DFT results

RPBE//rev-vdW-DF2 gives W(C<sub>2</sub>H<sub>5</sub>)Cl<sub>4</sub> adsorbed on the W(110) surface (remark: the same calculation in rev-vdW-DF2 missed its lab check; some starts fell apart, so it may be short-lived) a formation energy relative to W(s), CH<sub>4</sub>(g), HCl(g) and H<sub>2</sub>(g) of -1.73 eV.
DD-PBE0 predicts that a peroxide center from intrinsic hole trapping (q = +2) in low-density amorphous InGaZnO<sub>4</sub> at 4.75 g/cc (on atoms within a few Å of an O site at the top of the valence band, originally bonded to Zn at 2.00 Å, Zn at 2.07 Å, Zn at 2.18 Å, In at 2.20 Å, Fermi level at the conduction band minimum, against the perfect film) (remark: a learned potential made the glass; not checked against measurements, and a related check on crystals missed; one site in one model) has a formation energy in charge state +2 of 5.40 eV.
rev-vdW-DF2 gives CH<sub>3</sub>CCH<sub>2</sub> adsorbed on the N/Ti-terminated TiN(100) surface (remark: this method missed its lab check) a formation energy relative to CH<sub>4</sub>(g) and H<sub>2</sub>(g) of 3.12 eV.
hybrid DFT (HSE06) gives interstitially incorporated C close to where the SiO<sub>2</sub> film meets the 4H-SiC(11-20) substrate (0.9 Å into the 4H-SiC from interface 1, bonded to 1 C + 2 Si at charge +2, bonded to 1 C + 3 Si at charge -2, Fermi level at the VBM of 4H-SiC, against graphite) (remark: one site in one model; not converged with the cell's size; not checked against measurements) a defect formation energy in charge state -2 of 10.19 eV.
HISS gives nitrogen vacancy near the Si<sub>4</sub>O<sub>5</sub>N<sub>2</sub>/Si(001) interface (1.0 Å from interface 2 on the amorphous Si<sub>4</sub>O<sub>5</sub>N<sub>2</sub> side, bonded to 3 Si atoms, E<sub>F</sub> at the valence-band top of Si, relative to molecular N<sub>2</sub>) (remark: one site in one model; the defect moves or rebonds away from this site; not checked against measurements) a defect formation energy in charge state +1 of 3.05 eV, a defect formation energy in charge state 0 of 3.65 eV and a defect formation energy in charge state -1 of 5.25 eV.
r²SCAN+rVV10//rev-vdW-DF2 gives CH<sub>3</sub>CH<sub>2</sub>CH<sub>2</sub>CH adsorbed on the Co(0001) surface (remark: the same calculation in rev-vdW-DF2 missed its lab check) a formation energy relative to CH<sub>4</sub>(g) and H<sub>2</sub>(g) of 2.92 eV.
r²SCAN+rVV10//rev-vdW-DF2 gives star-C4 adsorbed on Si-terminated C54-TiSi2(111) (star-C4: three bare carbon atoms around a fourth) (remark: the same calculation in rev-vdW-DF2 missed its lab check) a formation energy relative to CH<sub>4</sub>(g) and H<sub>2</sub>(g) of 7.37 eV.
rev-vdW-DF2 predicts that Mo(cyclo[C(CHCH<sub>3</sub>)CHCHCHCHCH])* on Mo(111) (remark: this method missed its lab check) has a ΔE<sub>f</sub> (vs. Mo(s), CH<sub>4</sub>(g), H<sub>2</sub>(g)) of 5.47 eV.
HSE06 (relaxed in HSE06) gives substitutional Cl at the O site in a-InGaZnO with In:Ga:Zn = 1:3:2 (averaged across sites, E<sub>F</sub> at the CBM, relative to half the Cl<sub>2</sub> and half the O<sub>2</sub> energies) (remark: a learned potential made the glass; not checked against measurements; some of its traps are shallow in r2SCAN, and may ionise in a larger cell) a formation energy in charge state -1 of 2.90 eV.
optB88-vdW//rev-vdW-DF2 gives CH<sub>3</sub>NC(CH<sub>3</sub>)O adsorbed on the Ru(10-11) surface (remark: the same calculation in rev-vdW-DF2 missed its lab check) a formation energy w.r.t. CH<sub>4</sub>(g) + NH<sub>3</sub>(g) + H<sub>2</sub>O(g) + H<sub>2</sub>(g) of 1.39 eV.
DFT (r2SCAN) gives interstitial H near the interface of SiO2 on Si(001) (7.1 Å into the Si from interface 1, bonded to 2 Si at charge +1, bonded to 1 Si at charge -1, Fermi level at the VBM of Si, against H2 molecules) (remark: one site in one model; its depth differs with its charge; not checked against measurements) a defect formation energy in charge state -1 of 2.20 eV.
r²SCAN+rVV10//rev-vdW-DF2 predicts that atomic Mo adsorbed on Mo/Si-terminated tetragonal MoSi2(110) (remark: the same calculation in rev-vdW-DF2 missed its lab check) has a formation energy relative to the Mo bulk phase of 2.04 eV.